First-principles data

the aqueous conversion of [Co(OH)2(H2O)4] (octahedral, quartet) to [Co(OH)2(H2O)2] (tetrahedral, quartet), balanced by liquid water; r2SCAN-D4/SMD//B3LYP-D4 with no outer waters (remark: not checked against measurements); standard Gibbs energy change at 25 °C -11.0 kJ/mol
aqueous conversion of [RuO(NH3)(H2O)4]²⁺ (octahedral, triplet) to [Ru(NH3)(OH)2(H2O)3]²⁺ (octahedral, singlet), liquid water as the balancing species; LC-ωPBE-D3(BJ)/SMD//B3LYP-D4 with no outer waters (remark: not checked against measurements); standard Gibbs energy change at 25 °C 36.0 kJ/mol
aqueous conversion of [Ti(C2H5NO2)(OH)3(H2O)2]⁺ (distorted octahedral, singlet, ligand bound by 1 carboxyl O, protonated at amine N) to [TiO(C2H5NO2)(OH)(H2O)2]⁺ (square pyramidal, singlet, ligand bound by 1 carboxyl O, protonated at amine N), balanced by liquid water; ligand, in any protonation state: glycinate; r2SCAN-D4/SMD//B3LYP-D4 with no outer waters (remark: not checked against measurements); standard Gibbs energy change at 25 °C 12.7 kJ/mol
aqueous conversion of [B(HPO4)(OH)2]⁻ (trigonal planar, singlet, ligand bound by 1 phosphoryl O, protonated at phosphoryl O) to [B(H2PO4)(OH)3]⁻ (tetrahedral, singlet, ligand bound by 1 phosphoryl O, protonated at phosphoryl O ×2), balanced by liquid water; ligand, in any protonation state: phosphate; ωB97M-V/SMD//B3LYP-D4 with no outer waters (remark: not checked against measurements); standard Gibbs energy change at 25 °C 19.4 kJ/mol
aqueous conversion of [Co(H3SiO4)(H2O)5]²⁺ (octahedral, singlet, ligand bound by 1 O, protonated at O ×3) to [Co(H3SiO4)(H2O)5]²⁺ (octahedral, quintet, ligand bound by 1 O, protonated at O ×3), ligand, in any protonation state: silicate; r2SCAN-D4/SMD//B3LYP-D4 with no outer waters (remark: not checked against measurements); standard Gibbs energy change at 25 °C -0.1 kJ/mol
aqueous conversion of [Co(CH2N5)(OH)(H2O)3] (trigonal bipyramidal, quartet, ligand bound by 1 ring N) to [Co(CH2N5)(OH)(H2O)4] (octahedral, quartet, ligand bound by 1 ring N), balanced by liquid water; ligand, in any protonation state: 5-aminotetrazolate; ωB97M-V/SMD//B3LYP-D4 with 12 explicit outer waters and a learned potential's vibrations (remark: not checked against measurements; unsure by about 10 kJ/mol); standard Gibbs energy change at 25 °C 4.0 kJ/mol
aqueous conversion of [Ce(NO3)(OH)(H2O)6]⁺ (distorted tricapped trigonal prismatic, doublet, ligand bound by 2 O) to [Ce(NO3)(OH)(H2O)4]⁺ (pentagonal bipyramidal, doublet, ligand bound by 2 O), balanced by liquid water; ligand, in any protonation state: nitrate; LC-ωPBE-D3(BJ)/SMD//B3LYP-D4 with no outer waters (remark: not checked against measurements); standard Gibbs energy change at 25 °C -1.3 kJ/mol
aqueous conversion of [VO(O2)(H2O)4]⁺ (distorted pentagonal bipyramidal, singlet, ligand bound by 2 O) to [VO(O2)(H2O)3]⁺ (pentagonal pyramidal, singlet, ligand bound by 2 O), balanced by liquid water; ligand, in any protonation state: peroxide; LC-ωPBE-D3(BJ)/SMD//B3LYP-D4 with no outer waters (remark: not checked against measurements); standard Gibbs energy change at 25 °C 16.2 kJ/mol
aqueous conversion of [In(C8H5O4)(OH)(H2O)4]⁺ (octahedral, singlet, ligand bound by 1 carboxyl O, protonated at carboxyl O) to [In(C8H4O4)(H2O)5]⁺ (pentagonal bipyramidal, singlet, ligand bound by 2 carboxyl O), balanced by liquid water; ligand, in any protonation state: phthalate; LC-ωPBE-D3(BJ)/SMD//B3LYP-D4 with no outer waters (remark: not checked against measurements); standard Gibbs energy change at 25 °C 8.5 kJ/mol
aqueous conversion of [TiO(NO3)(OH)(H2O)3] (distorted octahedral, singlet, ligand bound by 1 O) to [TiO(NO3)(OH)(H2O)2] (octahedral, singlet, ligand bound by 2 O), balanced by liquid water; ligand, in any protonation state: nitrate; r2SCAN-D4/SMD//B3LYP-D4 with no outer waters (remark: not checked against measurements); standard Gibbs energy change at 25 °C -1.9 kJ/mol
aqueous conversion of [In(C2O4)2(H2O)2]⁻ (octahedral, singlet, ligand bound by 4 carboxyl O) to [In(C2O4)2(H2O)3]⁻ (pentagonal bipyramidal, singlet, ligand bound by 4 carboxyl O), balanced by liquid water; ligand, in any protonation state: oxalate; ωB97M-V/SMD//B3LYP-D4 with 12 explicit outer waters and a learned potential's vibrations (remark: not checked against measurements; unsure by about 10 kJ/mol); standard Gibbs energy change at 25 °C 1.0 kJ/mol
the aqueous conversion of [Fe(NH3)(OH)(H2O)3]⁺ (trigonal bipyramidal, quintet) to [Fe(NH3)(OH)(H2O)2]⁺ (tetrahedral, quintet), balanced by liquid water; PBE0-D3(BJ)/SMD//B3LYP-D4 with no outer waters (remark: not checked against measurements); standard Gibbs energy change at 25 °C 6.3 kJ/mol
aqueous conversion of [Ba(OH)(H2O)7]⁺ (distorted dodecahedral, singlet) to [Ba(OH)(H2O)5]⁺ (octahedral, singlet), liquid water as the balancing species; PBE0-D3(BJ)/SMD//B3LYP-D4 with no outer waters (remark: not checked against measurements); standard Gibbs energy change at 25 °C 5.0 kJ/mol
aqueous conversion of [TaOF3(OH)(H2O)]⁻ (distorted octahedral, singlet) to [TaF3(OH)3]⁻ (octahedral, singlet), liquid water as the balancing species; ωB97M-V/SMD//B3LYP-D4 with no outer waters (remark: not checked against measurements); standard Gibbs energy change at 25 °C -3.8 kJ/mol
aqueous conversion of [Fe(CH2N5)(H2O)5]⁺ (octahedral, quintet, ligand bound by 1 ring N) to [Fe(CH2N5)(H2O)4]⁺ (trigonal bipyramidal, quintet, ligand bound by 1 ring N), balanced by liquid water; ligand, in any protonation state: 5-aminotetrazolate; PBE0-D3(BJ)/SMD//B3LYP-D4 with no outer waters (remark: not checked against measurements); standard Gibbs energy change at 25 °C 7.0 kJ/mol
aqueous conversion of C4H4O4 (singlet, protonated at carboxyl O ×2) to C4H4O4 (singlet, closed by a hydrogen bond from an acidic OH to another of its oxygens, protonated at carboxyl O ×2), ligand, in any protonation state: maleate; r2SCAN-D4/SMD//B3LYP-D4 with no outer waters (remark: not checked against measurements); standard Gibbs energy change at 25 °C -4.1 kJ/mol
aqueous conversion of [Ba(HO2)(H2O)8]⁺ (capped square antiprismatic, singlet, ligand bound by 1 O, protonated at O) to [Ba(HO2)(H2O)7]⁺ (square antiprismatic, singlet, ligand bound by 1 O, protonated at O), balanced by liquid water; ligand, in any protonation state: peroxide; LC-ωPBE-D3(BJ)/SMD//B3LYP-D4 with no outer waters (remark: not checked against measurements); standard Gibbs energy change at 25 °C -8.0 kJ/mol
aqueous conversion of [Ru(C5H8NO4)(OH)(H2O)3]⁺ (octahedral, doublet, ligand bound by 1 amine N and 1 carboxyl O, protonated at carboxyl O) to [Ru(C5H8NO4)(OH)(H2O)2]⁺ (octahedral, doublet, ligand bound by 1 amine N and 2 carboxyl O, protonated at carboxyl O), balanced by liquid water; ligand, in any protonation state: L-glutamate; r2SCAN-D4/SMD//B3LYP-D4 with no outer waters (remark: not checked against measurements); standard Gibbs energy change at 25 °C 4.6 kJ/mol
aqueous conversion of [WO2(C9H6NO)(OH)(H2O)] (distorted octahedral, singlet, ligand bound by 1 phenolic O and 1 ring N) to [WO2(C9H6NO)(OH)] (trigonal bipyramidal, singlet, ligand bound by 1 phenolic O and 1 ring N), balanced by liquid water; ligand, in any protonation state: 8-hydroxyquinolinate; LC-ωPBE-D3(BJ)/SMD//B3LYP-D4 with no outer waters (remark: not checked against measurements); standard Gibbs energy change at 25 °C 8.1 kJ/mol
aqueous conversion of [Ru(C6H15NO3)(H2O)3]³⁺ (octahedral, doublet, ligand bound by 2 alcohol OH and 1 amine N, protonated at alcohol O and coordinated alcohol O ×2) to [Ru(C6H16NO3)(OH)(H2O)4]³⁺ (octahedral, doublet, ligand bound by 1 alcohol OH, protonated at alcohol O ×2, amine N and coordinated alcohol O), balanced by liquid water; ligand, in any protonation state: triethanolamine; r2SCAN-D4/SMD//B3LYP-D4 with no outer waters (remark: not checked against measurements); standard Gibbs energy change at 25 °C 34.1 kJ/mol
aqueous conversion of [Ni(C2O4)(OH)(H2O)3]⁻ (octahedral, triplet, ligand bound by 2 carboxyl O) to [Ni(C2O4)(OH)(H2O)2]⁻ (square pyramidal, triplet, ligand bound by 2 carboxyl O), balanced by liquid water; ligand, in any protonation state: oxalate; r2SCAN-D4/SMD//B3LYP-D4 with no outer waters (remark: not checked against measurements); standard Gibbs energy change at 25 °C 15.6 kJ/mol
the aqueous conversion of [TiO(C4H2O4)(H2O)3] (distorted octahedral, singlet, ligand bound by 2 carboxyl O) to [TiO(C4H2O4)(H2O)2] (square pyramidal, singlet, ligand bound by 2 carboxyl O), balanced by liquid water; ligand, in any protonation state: maleate; r2SCAN-D4/SMD//B3LYP-D4 with no outer waters (remark: not checked against measurements); standard Gibbs energy change at 25 °C 8.6 kJ/mol
aqueous conversion of [Ta(SO4)2(OH)(H2O)3] (dodecahedral, singlet, ligand bound by 4 sulfuryl O) to [Ta(SO4)2(OH)(H2O)4] (pentagonal bipyramidal, singlet, ligand bound by 2 sulfuryl O), balanced by liquid water; ligand, in any protonation state: sulfate; ωB97M-V/SMD//B3LYP-D4 with 12 explicit outer waters and a learned potential's vibrations (remark: not checked against measurements; unsure by about 10 kJ/mol); standard Gibbs energy change at 25 °C 19.0 kJ/mol
aqueous conversion of [Cu(C4H3O6)(H2O)3]⁻ (square pyramidal, doublet, ligand bound by 1 alcohol O and 1 carboxyl O, protonated at alcohol O) to [Cu(C4H3O6)(H2O)2]⁻ (square planar, doublet, ligand bound by 1 alcohol O and 1 carboxyl O, protonated at alcohol O), balanced by liquid water; ligand, in any protonation state: L-tartrate; PBE0-D3(BJ)/SMD//B3LYP-D4 with no outer waters (remark: not checked against measurements); standard Gibbs energy change at 25 °C -4.2 kJ/mol